Calculated properties

Compound  System  Functional  Remark  Result
Zn-Hf co-doped wurtzite AlN with 8.33% Zn and 8.33% Hf on the cation sites  (0001) film, -2% biaxial strain, one Al40Zn4Hf4N48 SQS, lowest-barrier unconstrained switching path found, 48 f.u.  LDA  not checked against measurements  switching barrier 97.3 meV per formula unit
polar orthorhombic (Pca21) HfO2 with Be on 3.12% of the cation sites and compensating vacancies on 1.56% of the O sites  (111) film at -2% biaxial strain, one quasi-random Hf31BeO63 cell, lowest unconstrained path found for polarization reversal in 32 formula units  HSE06 on r2SCAN+rVV10 geometries  not checked against measurements  switching barrier 36.4 meV per formula unit
strontium-doped Hf0.5Zr0.5O2 in the polar Pca2_1 phase, Sr on 6.25% of cation sites with compensating V_O on 3.12% of O sites  -2% biaxially strained (001) film, disorder represented by a single Hf15Zr15Sr2O62 SQS, concerted polarization flip, polar and spacer layers exchanging roles  r2SCAN+rVV10  not checked against measurements  switching barrier 72.0 meV per formula unit; energy of the reversed state relative to the start, with the dopants left in place 69.0 meV per formula unit; spontaneous polarization (half the charge switched along c) 51.7 μC/cm²
gadolinium-doped HfO2 in the polar Pca2_1 phase, Gd on 12.5% of cation sites with compensating V_O on 3.12% of O sites  biaxially strained (-2%) (111) film, single Hf28Gd4O62 SQS, coherent polarization reversal, O-crossing path through Pbcm (cation planes traversed)  PBEsol  not checked against measurements  switching barrier 176.8 meV per formula unit; energy of the reversed state relative to the start, with the dopants left in place 26.2 meV per formula unit; spontaneous polarization (half the charge switched along c) 72.2 μC/cm²
beryllium-doped Hf0.5Zr0.5O2 in the polar Pca2_1 phase, Be on 3.12% of cation sites with compensating V_O on 1.56% of O sites  (001) film, -2% biaxial strain, one Zr16Hf15BeO63 SQS, lowest-barrier unconstrained switching path found, 32 f.u.  PBEsol  not checked against measurements  switching barrier 25.3 meV per formula unit
Zn-Ti co-doped wurtzite AlN with 16.7% Zn and 16.7% Ti on the cation sites  (0001) thin film, in-plane biaxial strain -1%, one Al32Zn8Ti8N48 quasirandom supercell, homogeneous ferroelectric switching along the path through the planar h-BN-like configuration  HSE06 on r2SCAN+rVV10 geometries  not checked against measurements  switching barrier 403.7 meV per formula unit
cation-codoped polar orthorhombic Hf0.5Zr0.5O2 containing Y (6.25% of cation sites) and Ta (6.25% of cation sites)  (001) film, +2% biaxial strain, one Hf14Zr14Y2Ta2O64 SQS, lowest-barrier unconstrained switching path found, 32 f.u.  HSE06 on r2SCAN+rVV10 geometries  not checked against measurements; the path passes a structure below both polar states; its saddle is one of uniform reversal  switching barrier 1.0 meV per formula unit
yttrium-doped HfO2 in the polar Pca2_1 phase, Y on 6.25% of cation sites with compensating V_O on 1.56% of O sites  (001) film, 0% biaxial strain, one Hf30Y2O63 SQS, lowest-barrier unconstrained switching path found, 32 f.u.  r2SCAN+rVV10  not checked against measurements; the path passes a structure below both polar states  switching barrier 34.4 meV per formula unit
cation-codoped polar orthorhombic HfO2 containing Al (6.25% of cation sites) and W (3.12% of cation sites)  σ = 0, Hf29Al2WO64 SQS (one configuration), homogeneous P reversal through P4_2/nmc  r2SCAN+rVV10  not checked against measurements; the tetragonal structure is distorted  switching barrier 46.1 meV per formula unit; energy of the reversed state relative to the start, with the dopants left in place 9.8 meV per formula unit; spontaneous polarization (half the charge switched along c) 48.7 μC/cm²
scandium-doped HfO2 in the polar Pca2_1 phase, Sc on 12.5% of cation sites with compensating V_O on 3.12% of O sites  0% biaxially strained (111) film, disorder represented by a single Hf28Sc4O62 SQS, concerted polarization flip, polar and spacer layers exchanging roles  r2SCAN+rVV10  not checked against measurements; the band's highest image may be no saddle  switching barrier 63.8 meV per formula unit
erbium-doped Hf0.5Zr0.5O2 in the polar Pca2_1 phase, Er on 6.25% of cation sites with compensating V_O on 1.56% of O sites  (111) film, -2% biaxial strain, one Hf15Zr15Er2O63 SQS, lowest-barrier unconstrained switching path found, 32 f.u.  r2SCAN  not checked against measurements  switching barrier 34.0 meV per formula unit
polar orthorhombic (Pca21) HfO2 with Sn on 6.25% of the cation sites  (001) film at 0% biaxial strain, one quasi-random Hf30Sn2O64 cell, uniform polarization reversal with the polar and spacer layers swapping roles  PBEsol  not checked against measurements  switching barrier 76.2 meV per formula unit; energy of the reversed state relative to the start, with the dopants left in place 0.0 meV per formula unit; spontaneous polarization (half the charge switched along c) 52.8 μC/cm²
Hf0.5Zr0.5O2 (polar orthorhombic, No. 29) doped with Y on 3.12% of cation sites and F on 1.56% of anion sites  stress-free, single Zr16Hf15YO63F special quasirandom structure, lowest-barrier path found without constraints for polarization reversal in 32 formula units  PBEsol  not checked against measurements  switching barrier 54.2 meV per formula unit
Ca-Ti co-doped wurtzite Al0.67Sc0.33N with 4.17% Ca and 4.17% Ti on the cation sites  zero stress, single Al28Sc16Ti2Ca2N48 SQS, homogeneous polarization switching via the nonpolar h-BN-like phase  r2SCAN+rVV10  not checked against measurements; probably an upper bound  switching barrier 67.0 meV per formula unit
holmium-doped ZrO2 in the polar Pca2_1 phase, Ho on 6.25% of cation sites with compensating V_O on 1.56% of O sites  stress-free cell, one SQS of composition Zr30Ho2O63, uniform +P to -P reversal, polar ↔ spacer layers  r2SCAN  not checked against measurements  switching barrier 32.5 meV per formula unit; energy of the reversed state relative to the start, with the dopants left in place 15.2 meV per formula unit; spontaneous polarization (half the charge switched along c) 45.7 μC/cm²
polar orthorhombic (Pca21) Hf0.5Zr0.5O2 with Sc on 9.38% of the cation sites and V on 9.38% of the cation sites  stress-free, one quasi-random Hf13Zr13Sc3V3O64 cell, lowest unconstrained path found for polarization reversal in 32 formula units  r2SCAN  not checked against measurements  switching barrier 11.3 meV per formula unit